Computed values

Calculations on CsKH2O2 in P1 with r2SCAN-L (remark: doubtful: the cell and its end members may not have kept one structure) yield an alloy formation enthalpy from the Cmc21 parent compounds CsHO and KHO of 27.63 meV atom⁻¹.